Calculated properties

With PBEsol ΔSCF on r²SCAN+rVV10 geometries, we obtain for a Cl atom (bonded to In; one of 2 alike) of intact adsorbed InCl3 on a-SiO2 (4.1 OH/nm²) (areal coverage of 0.69 per square nanometer) (remark: not checked against measurements; one small patch, and a learned potential made the glass; the surface is metastable, as it has a lower form) a chemical shift ΔEb of the chlorine 2p3/2 binding energy relative to chlorine bonded to indium in InCl3 vapour of -1.30 eV.
Calculations on a Cl atom (bonded to Hf, and to Si of the surface; one of 3 alike) of intact adsorbed HfCl4 on clean β-Si3N4(0001) surface (areal coverage of 0.67 per square nanometer) with HSE06 ΔSCF on r²SCAN+rVV10 geometries (remark: not checked against measurements; the surface is metastable, as it has a lower form; partly dissociated, with a bond stretched by over 18%) yield a chemical shift ΔEb of the chlorine 2p3/2 binding energy relative to chlorine bonded to hafnium in HfCl4 vapour of -0.83 eV.
Calculations on a Cl atom (bonded to In, and to Si of the surface; one of 2 alike) of intact adsorbed InCl3 on bare CoSi2(111), ending in a Si-Co-Si trilayer (coverage 0.91 per nm²) with r²SCAN ΔSCF on r²SCAN+rVV10 geometries (remark: not checked against measurements; at best metastable, as a reacted form is lower) yield a Cl 2p3/2 binding energy shift relative to Cl bonded to In in gas-phase InCl3 (work function of the adsorbate-free surface added) of -2.03 eV, a Cl 2p3/2 initial-state shift vs. In-bound Cl in InCl3(g), adsorbate-free surface work function added of 0.61 eV and a final-state component ΔE_final of the Cl 2p3/2 shift from Cl bonded to In in InCl3 gas, after addition of the work function of the surface without adsorbate of -2.64 eV.
Calculations on a Cl atom (in Cl3Si; bonded to Si; one of 2 alike) of reacted SiCl4 (split into Cl3Si (on Ni and Si) and Cl (on Si)) on bare NiSi(010), in the setting Pnma, whose b is the shortest axis (coverage 0.89 per nm²) with PBEsol ΔSCF on r²SCAN+rVV10 geometries (remark: not checked against measurements; the thin slab distorts; the surface is metastable, as it has a lower form; other products may be lower) yield a Cl 2p3/2 binding energy shift relative to Cl bonded to Si in gas-phase SiCl4 (work function of the adsorbate-free surface added) of -2.39 eV.
Calculations on a Cl atom (bonded to 3 Rh of the surface; one of 2 alike) of reacted Cl2 (split into 2 × Cl (on Rh)) on bare Rh(111) surface (areal coverage of 1.01 per square nanometer) with PBEsol ΔSCF on r²SCAN+rVV10 geometries (remark: not checked against measurements; other products may be lower) yield a Cl 2p3/2 XPS chemical shift referenced to Cl bonded to Cl in gas-phase Cl2, with the work function of the surface without adsorbate added of -3.93 eV.
With RPBE ΔSCF on r²SCAN+rVV10 geometries, we obtain for a Cl atom (bonded to 3 Ru of the surface; one of 3 alike) of reacted PCl3 (split into P (on Ru) and 3 × Cl (on Ru)) on bare Ru(0001) surface (areal coverage of 0.99 per square nanometer) (remark: not checked against measurements; other products may be lower) a Cl 2p3/2 binding energy shift relative to Cl bonded to P in gas-phase PCl3 (work function of the adsorbate-free surface added) of -2.55 eV.
With RPBE ΔSCF on r²SCAN+rVV10 geometries, we obtain for a Cl atom (bonded to Hf, and to Ru of the surface; one of 4 alike) of intact adsorbed HfCl4 on bare RuAl(110) (coverage 1.00 per nm²) (remark: not checked against measurements; at best metastable, as a reacted form is lower) a Cl 2p3/2 binding energy shift relative to Cl bonded to Hf in gas-phase HfCl4 (work function of the adsorbate-free surface added) of -2.70 eV.
With HSE06 ΔSCF on r²SCAN+rVV10 geometries, we obtain for a Cl atom (bonded to Zn, and to Zn of the surface) of intact adsorbed ZnCl2 on pristine am-InGaZnO4 surface (areal coverage of 0.86 per square nanometer) (remark: not checked against measurements; one small patch, and a learned potential made the glass) a chemical shift ΔEb of the chlorine 2p3/2 binding energy relative to chlorine bonded to zinc in ZnCl2 vapour of -0.89 eV.
With PBEsol ΔSCF on r²SCAN+rVV10 geometries, we obtain for a Cl atom (in Cl3Hf; bonded to Hf, and to Mo of the surface) of the adsorbed product of the step HfCl4 → HfCl3* + Cl* on O-covered Mo(110) (0.50 ML, threefold sites, 2×1) (areal coverage of 0.89 per square nanometer) (remark: not checked against measurements; the product may have lower forms) a Cl 2p3/2 binding energy shift relative to Cl bonded to Hf in gas-phase HfCl4 (work function of the adsorbate-free surface added) of -1.82 eV.
With PBEsol ΔSCF on r²SCAN+rVV10 geometries, we obtain for a Cl atom (bonded to B; accepting an H bond from O) of intact adsorbed BCl3 on (-111)-oriented monoclinic HfO2 after surface hydroxylation (2.3 × 10¹⁴ terminal and 2.3 × 10¹⁴ bridging OH groups/cm²) (areal coverage of 0.76 per square nanometer) (remark: not checked against measurements; a bond of the surface opens) a chemical shift ΔEb of the chlorine 2p3/2 binding energy relative to chlorine bonded to boron in BCl3 vapour of -2.54 eV.
With r²SCAN ΔSCF on r²SCAN+rVV10 geometries, we obtain for a Cl atom (bonded to Si; Cl-Si 2.08 Å) of intact adsorbed SiMeCl3 on a-Al2O3 (7.2 OH/nm²) (areal coverage of 0.90 per square nanometer) (remark: not checked against measurements; one small patch, and a learned potential made the glass; the surface is metastable, as it has a lower form; at best metastable, as a reacted form is lower; a bond of the surface opens) a core-level Cl 2p3/2 binding-energy shift (relative to Cl bonded to Si in gaseous SiMeCl3) of -1.73 eV, an initial-state part of the Cl 2p3/2 shift (relative to Cl bonded to Si in gaseous SiMeCl3) of -0.69 eV and a final-state (screening) part of the Cl 2p3/2 shift (relative to Cl bonded to Si in gaseous SiMeCl3) of -1.04 eV.
With r²SCAN ΔSCF on r²SCAN+rVV10 geometries, we obtain for a Cl atom (in ClMoO2; bonded to Mo) of the adsorbed product of the step N-H* + MoO2Cl2 → N-MoO2Cl* + HCl on NH2/H-terminated Si(100)-(2×1) (one of each per dimer, all NH2 on the same side of the dimer row) (areal coverage of 0.85 per square nanometer) (remark: not checked against measurements; the product may have lower forms; less sure, as electrons probably drifted into a level that the hole pulls down) a chemical shift ΔEb of the chlorine 2p3/2 binding energy relative to chlorine bonded to molybdenum in MoO2Cl2 vapour of -2.89 eV and a Cl 2p3/2 core-level shift minus its initial-state part, relative to Cl bonded to Mo in gas-phase MoO2Cl2 of -1.52 eV.